Calculated properties

Q: What does vdW-DF2 give for butanal adsorbed on TiN(111), with a full layer of O in the places of the next N (coverage 1.08 per nm², intact) (remark: an idealized termination; a bond of the surface opens)?
A: The shortest bond from adsorbate O to surface Ti is 1.98 Å.